Calculated properties

- InSbTe3 (R3m): HSEsol V/N 31 Å³ per atom
- BeZnTe2 (I-42d): r2SCAN meta-GGA V/N 25 Å³ per atom
- Sc4Ba3O9 (R-3m): HSE06 hybrid DFT calculated minimum direct energy gap 5.27 eV
- Nb2CrB2 (P4/mbm): r2SCAN meta-GGA mass density 7.54 g/cm3, energy relative to the most stable decomposition products 23 meV per atom, E_coh per atom 6.40 eV per atom, DOS(EF) 0.27 per eV per atom
- Au3Ca4Sb (Im-3m): r²SCAN+rVV10 net magnetic moment μ 0.0 μB/atom
- CsTlMnCl4 (P4/nmm): r²SCAN+U+rVV10 mass density 4.30 g/cm3, energy relative to the most stable decomposition products 30 meV per atom
- Ga7CdBa2 (P-4m2): linear response in r²SCAN λe-ph 0.38
- CdCu2GeTeS3 (Cm): r2SCAN meta-GGA V/N 22 Å³ per atom
- Ta2Ba3O7 (I4/mmm), temperature: 300: Boltzmann equation in PET-MAD, on a structure that the potential relaxed and DFT didn't (remark: without scattering by electrons; metallic, and in good metals electrons carry most of the heat; the lattice part leaves out scattering by electrons, so may be too high) lattice thermal conductivity κb at 300 K from BTE calculations with an ML potential 8.24 W/(m·K), κL along c at 300 K (MLIP-BTE) 4.12 W/(m·K)
- HgPm4S2 (Cmcm): r²SCAN+rVV10 bulk modulus B 75 GPa
- GeSb4Se7 (P-3m1): HSE06 with spin-orbit coupling E_inv (HSE06, negative for inverted bands) 0.01 eV, energy gap Eg from HSE06 with spin-orbit interaction 0.00 eV, HSE06 topological band gap 0.00 eV
- CdAlBiTe (R3m): r²SCAN+rVV10 mass density 5.98 g/cm3, E_coh per atom 2.77 eV per atom
- Mn3Li2Si2O8 (P1): r²SCAN+U net magnetic moment μ 0.0 μB/atom
- SnLiBr3 (R3c): r2SCAN meta-GGA net magnetic moment μ 0.0 μB/atom
- ordered Mg0.5Cd0.5O (R-3m): derived from AMSET without the carriers' screening of phonons (r²SCAN's bands fitted to HSE06's, with spin-orbit coupling), and from the phonons' Boltzmann equation (r²SCAN) n-type zT_max at 900 K with κ_lat extrapolated from 300 K 0.0755
- Rb2W2O7 (P21/c), temperature: 300: DFT (PBEsol) largest principal value of the PBEsol BTE lattice thermal conductivity tensor at 300 K 3.63 W/(m·K), orientation-averaged κph at 300 K with all elements monoisotopic, from PBEsol Boltzmann transport 2.12 W/(m·K), four-phonon scattering fraction for heat-carrying phonons at 300 K (BTE, PBEsol) 13.0 %, MFP above which phonons contribute half of κL at 300 K from the Boltzmann transport equation with PBEsol 3.4 nm, κL along a at 300 K (PBEsol, phonon BTE) 3.63 W/(m·K), lattice thermal conductivity along the b axis at 300 K from the Boltzmann transport equation with PBEsol 0.58 W/(m·K)